Calculated properties

Compound & Space group & System & Theory & Remark & Result \\
\hline
AlCdAgSc & F-43m, no. 216 & - & PBEsol & - & atomic volume 18.3 Å³ per atom \\
B2 AlSc & Pm-3m, no. 221 & - & MS2 & - & atomic volume 18.8 Å³ per atom \\
GaIn5N6 & P3m1, no. 156 & -0.5% axial strain in the [0001] direction & PBE & - & strain energy Es 0.260 meV/atom; σ_uniaxial (tensile > 0) -0.963 GPa \\
high-pressure rhombohedral KO3Cl & - & in the KO3Br lattice & PBEsol & - & average nearest-neighbor distance 1.779 angstrom; mean distance between the chlorine site and the 3 closest atoms 1.504 angstrom \\
BaHfS3 & P3m1 & - & WC & - & hole effective mass (harmonic mean over directions) 0.856 m_e \\
TaSbO5 & I4mm, no. 107 & - & mBJ & - & calculated bandgap energy 3.08 eV \\
Mo3NbS7Se & Pm, no. 6 & - & GFN1-xTB (tight binding) & doubtful: it relaxed to a cell whose proportions differ from the given one's by over 8% & lowest zone-centre optic mode frequency (negative when imaginary) 13.98 cm-1 \\
W2GaCuO8 & P2, no. 3 & - & PET-MAD-S 1.6+D3(BJ) (machine-learned potential) & - & lowest zone-centre optic mode frequency (negative when imaginary) 90.56 cm-1 \\